We ran r2SCAN on Bi on Ge's site next to interstitial F in diamond-cubic Ge (Fd-3m) (at the measured lattice, charge 0) and found that its Bader effective charge of an individual Ge atom at a distance of 0.4 Å from the defect center is 0.37 e, its average net Bader charge of 3 germanium atoms at a distance of 2.5 Å from the defect centre is 0.01 e, its average net Bader charge of 3 germanium atoms at a distance of 4.0 Å from the defect centre is 0.12 e, its average net Bader charge of 3 germanium atoms at a distance of 4.2 Å from the defect centre is -0.03 e, its average net Bader charge of 3 germanium atoms at a distance of 4.7 Å from the defect centre is 0.05 e and its Bader effective charge of an individual Ge atom at a distance of 4.8 Å from the defect center is 0.00 e.